Computed values

rock-salt EuTe (Fm-3m, No. 225) | r2SCAN+rVV10 | ε′(633 nm) 6.3 | imaginary relative permittivity (2nk) at 633 nm 2.0